First-principles data

1. CaCoNiAs2 (I-4m2), -2% biaxial strain in the (110) plane: PBEsol calculated bandgap energy 0.0 eV